Calculated properties

r2SCAN on HSE06 geometries gives a vanadium-for-hafnium substitution in monoclinic hafnia (P2_1/c) (charge +2, spin 1/2, about C1 symmetry, nucleus: O with 1 V at 1.73 Å and 2 Hf at 2.25 to 2.44 Å, 2.58 Å from the atom with the most spin) (remark: a lower, rearranged state exists) a quadrupole coupling eQVzz/h of ¹⁷O of -1.55 MHz and a net spin on the atom (in its Voronoi cell) of 0.028 electrons. r2SCAN on HSE06 geometries gives a phosphorus–hydrogen defect pair (P_Si–H_i) in zircon (ZrSiO4) (charge -1, spin 1/2, about C1 symmetry, nucleus: O with 1 Si at 1.61 Å and 2 Zr at 2.19 to 2.23 Å, 2.23 Å from the atom with the most spin) (remark: this charge is never the stable one; the sign means little, as η is near 1) a quadrupole coupling eQVzz/h of ¹⁷O of -2.57 MHz. hybrid DFT (HSE06) predicts that Ga on Al's site next to Mg on Al's site in α-Al2O3 (R-3c) (charge +1, spin 1, about C1 symmetry, nucleus: O with 3 Al at 1.83 to 1.92 Å and 1 Mg at 1.96 Å, 4.24 Å from the atom with the most spin) (remark: the sign means little, as η is near 1) has a quadrupole coupling eQVzz/h of ¹⁷O of 1.87 MHz and a field-gradient asymmetry η of 0.94. r2SCAN on HSE06 geometries predicts that an aluminum–lanthanum defect pair (AlZr–LaHf) in ordered Hf0.5Zr0.5O2 (Pc) (polar orthorhombic phase, Hf and Zr in alternate (001) planes, charge -1, spin 1/2, about C1 symmetry, nucleus: O with 1 O at 2.11 Å, 1 Zr at 2.12 Å and 2 Hf at 2.13 to 2.17 Å, 2.11 Å from the atom with the most spin) (remark: this charge is never the stable one) has a quadrupole coupling eQVzz/h of ¹⁷O of -6.14 MHz and a net spin on the atom (in its Voronoi cell) of 0.442 electrons. r2SCAN on HSE06 geometries gives Zn on Ga's site next to a vacancy of O in beta-Ga2O3 (C2/m) (charge 0, spin 1/2, on the O site with 3 Ga at a mean 1.91 Å and the Ga site with 6 O at a mean 2.00 Å, about C1 symmetry, nucleus: O with 3 Ga at 1.85 to 1.91 Å, 3.47 Å from the atom with the most spin) (remark: this charge is never the stable one) a quadrupole coupling eQVzz/h of ¹⁷O of 6.82 MHz and a net spin on the atom (in its Voronoi cell) of 0.017 electrons. r2SCAN on HSE06 geometries predicts that an aluminum–titanium defect pair (AlMg–TiMg) in B1 magnesium oxide (charge 0, spin 3/2, about C2v symmetry, nucleus: O with 5 Mg at 2.00 to 2.10 Å and 1 Ti at 2.23 Å, 2.23 Å from the atom with the most spin, mean of 2 alike, the higher in isotropic coupling's size of 2 such) has a quadrupole coupling eQVzz/h of ¹⁷O of -0.14 MHz and a net spin on the atom (in its Voronoi cell) of 0.067 electrons. r2SCAN on HSE06 geometries gives an aluminum–oxygen defect pair (Al_Y–O_i) in cubic yttria (charge +1, spin 1/2, on the Y site with 6 O at a mean 2.28 Å, about C1 symmetry, nucleus: O with 1 O at 1.44 Å, 1 Al at 1.92 Å and 2 Y at 2.51 to 2.67 Å, part of the defect, 2.52 Å from the atom with the most spin) (remark: this charge is never the stable one) a quadrupole coupling eQVzz/h of ¹⁷O of -17.2 MHz and a net spin on the atom (in its Voronoi cell) of 0.154 electrons. r2SCAN on HSE06 geometries gives a germanium–silicon defect pair (GeLa–SiLa) in hexagonal lanthana (P-3m1) (charge -1, spin 1/2, about C1 symmetry, nucleus: O with 1 Ge at 1.95 Å and 3 La at 2.40 to 2.43 Å, 1.95 Å from the atom with the most spin) (remark: this charge is never the stable one) a quadrupole coupling eQVzz/h of ¹⁷O of -3.08 MHz and a net spin on the atom (in its Voronoi cell) of 0.061 electrons. r2SCAN on HSE06 geometries gives a manganese-for-zirconium substitution (MnZr) in m-zirconium dioxide (charge -2, spin 5/2, about C1 symmetry, nucleus: O with 3 Zr at 2.10 to 2.21 Å and 1 Mn at 2.33 Å, 2.33 Å from the atom with the most spin) a quadrupole coupling eQVzz/h of ¹⁷O of 0.46 MHz and a net spin on the atom (in its Voronoi cell) of 0.040 electrons. r2SCAN on HSE06 geometries gives a hafnium–vacancy defect pair (HfGe–VO) in hexagonal germania (charge +1, spin 1/2, about C1 symmetry, nucleus: O with 2 Ge at 1.74 to 1.75 Å, 3.36 Å from the atom with the most spin) (remark: this charge is never the stable one) a quadrupole coupling eQVzz/h of ¹⁷O of -7.22 MHz and a net spin on the atom (in its Voronoi cell) of 0.012 electrons. PBEsol on HSE06 geometries gives an aluminum–gallium defect pair (AlTi–GaTi) in rutile titanium dioxide (P4_2/mnm) (charge -1, spin 1/2, about C1 symmetry, nucleus: O with 2 Ti at 1.89 to 1.99 Å and 1 Al at 1.94 Å, 2.69 Å from the atom with the most spin, mean of 2 alike) (remark: this charge is never the stable one; the sign means little, as η is near 1) a quadrupole coupling eQVzz/h of ¹⁷O of -1.44 MHz. r2SCAN on HSE06 geometries predicts that a copper-for-hafnium substitution (CuHf) in hafnium silicate (I4_1/amd) (charge +1, spin 2, about C1 symmetry, nucleus: O with 1 Si at 1.71 Å and 1 Hf at 2.39 Å, 2.45 Å from the atom with the most spin) (remark: a lower, rearranged state exists) has a quadrupole coupling eQVzz/h of ¹⁷O of -11.5 MHz and a net spin on the atom (in its Voronoi cell) of 0.755 electrons.